Compound, System, Functional, Remark, Result
(0001) surface of ruthenium with every fcc hollow occupied by one hydrogen atom, "surface Ru atom (bonded to 2 H and 9 Ru, and to C of the adsorbate; 0.1 Å above the adsorbate-free surface's top heavy atom) beside reacted C2H2 (turned into C2H3 (with H from the slab, on Ru)), coverage 0.99 per nm²", r²SCAN ΔSCF on r²SCAN+rVV10 geometries, other products may be lower, "core-level Ru 3d5/2 binding energy (from the Fermi level, calibrated to one measured line) 280.02 eV; core-level Ru 3d5/2 binding-energy shift (relative to the substrate's own line) 0.02 eV; initial-state part of the Ru 3d5/2 shift (relative to the substrate's own line) -0.01 eV; final-state (screening) part of the Ru 3d5/2 shift (relative to the substrate's own line) 0.03 eV"
bare RuAl(110), "surface Ru atom (bonded to 6 Al and 4 Ru, and to 2 O and Ru of the adsorbate; 0.1 Å above the adsorbate-free surface's top heavy atom; one of 2 alike) beside intact adsorbed RuO4, coverage 1.00 per nm²", r²SCAN ΔSCF on r²SCAN+rVV10 geometries, "its lab check passed, but had no case like this; partly dissociated, with a bond stretched by over 18%; its calibration, in a metal, may not carry over; at best metastable, as a reacted form is lower", "core-level Ru 3d5/2 binding energy (from the Fermi level, calibrated to one measured line) 279.47 eV"